Ba2ZnO2BrCl (Cm) by hybrid DFT (HSE06) -> enthalpy of formation -2.3 eV/atom